{"compound": "rhombohedral MgTiO₃(0001) on a rhombohedral AlF₃(101̄1) substrate", "method": "r2SCAN+rVV10", "work of separation [J/m²]": 1.00, "shortest distance across [Å]": 1.80, "interface dipole [eV]": -3.57}
{"compound": "P63/m Nb3Te4(10-10) on C2/c Cu6Sn5(001)", "method": "r2SCAN+rVV10", "work of separation [J/m²]": 1.28, "shortest distance across [Å]": 2.56, "contact potential [eV]": -0.82}
{"compound": "TiO2-terminated cubic perovskite-type SrTiO₃(001)–Os(0001) interface", "method": "r2SCAN+rVV10", "remark": "this method failed a lab check: a work of adhesion's change between two substrates", "work of separation [J/m²]": 1.75, "work of adhesion (at most twice the metal's surface energy) [J/m²]": 1.75, "contact angle [degrees]": 121}
{"compound": "cubic ZrB₁₂(110) on a β-Ba₂TiO₄(101̄) substrate", "method": "r2SCAN+rVV10", "remark": "this method failed a lab check: work of separation", "work of separation [J/m²]": 2.07}
{"compound": "rhombohedral perovskite-type LaAlO₃(112̄0)–Au(111) interface", "method": "r2SCAN+rVV10", "remark": "this method failed a lab check: a work of adhesion's change between two substrates", "work of separation [J/m²]": 0.79, "work of adhesion (at most twice the metal's surface energy) [J/m²]": 0.79, "contact angle [degrees]": 111}
{"compound": "hexagonal CdSe(112̄0) on a cubic BAs(110) substrate", "method": "r2SCAN+rVV10", "work of separation [J/m²]": 0.46, "shortest distance across [Å]": 2.06, "interface dipole [eV]": -0.51}
{"compound": "P4/mmm NbIr(101) on Pnma SnSe(100)", "method": "r2SCAN+rVV10", "remark": "this method failed a lab check: work of separation", "work of separation [J/m²]": 1.81}
{"compound": "P-62m TaN(10-11) on Pm-3m TiRe(110)", "method": "r2SCAN+rVV10", "work of separation [J/m²]": 4.20, "shortest distance across [Å]": 2.00, "contact potential [eV]": -0.68}